Computed values

HSE06 gives aluminum in an interstitial position (Al_{i}) in zincblende boron phosphide (F-43m) (charge state +2, 1 unpaired electron) (remark: from a small supercell, whose images affect the defect strongly; the force constants are rough) a k_stretch(Al–B) for the 4 nearest B atoms of 8.9 eV/Å² and a k_stretch(Al–P) for the 6 nearest P atoms of 6.7 eV/Å².